Simulation summary

Compound, Symmetry, System, Theory, Volume per atom [Å³ per atom]
ordered CdSe0.5Te0.5, P-6m2, -, MACE-MPA-0 (machine-learned potential), 26.4
ordered Sn0.125Si0.875C, Pm, -, r²SCAN, 11.0
InGaZnO4, R3m, +0.75% (0001) biaxial strain, PBE+D3(BJ), 12.2
Zn2Cd3Sn3O8, P4mm, at 1 gigapascals, vdW-DF-cx, 14.7
Co4Pt3Pd, Pmmm, -, GGA-PBEsol, 12.9
Ti4CoAl7, Imm2, -3% (001) biaxial strain, AM05, 14.4
ordered PtS0.2Se1.2Te0.6, P3m1, -0.5% (0001) biaxial strain, r2SCAN+D3(BJ), 21.9
GaAl3Sb2As2, Amm2, -, GGA-PBEsol, 25.9